r2SCAN+D3(BJ)-ATM predicts that KNa2S2SbSe2 (space group Fmm2) has a formation enthalpy of -1.02 eV per atom.